First-principles data

Crystal	Space group	Theory	Bulk modulus B_0 [GPa]
hexagonal HIOSr	P6_3mc	MACE-MPA-0 (machine-learned potential)	33